[LDA] hcp Co (P63/mmc), Ag substituting for Co, under -1.2% of biaxial strain in the (0001) plane, 6.25% Ag: average DOS within approximately ±0.4 eV of the Fermi level = 1.073 states/eV per atom, spin polarisation of the electronic states near the Fermi level = -38.02 %, net spin magnetic moment per cell = 22.93 μB, highest spin magnetic moment among all atomic sites = 1.576 μB
[PBE+D3(BJ)] ordered HgS0.5Te0.5 (R3m, rhombohedral): average DOS within approximately ±0.4 eV of the Fermi level = 0.078 states/eV per atom
[PBE] Pt2GeSi (P21/m): average DOS within approximately ±0.4 eV of the Fermi level = 0.285 states/eV per atom
[PBE] WMoGe2Si2 (P4mm, tetragonal): average DOS within approximately ±0.4 eV of the Fermi level = 0.183 states/eV per atom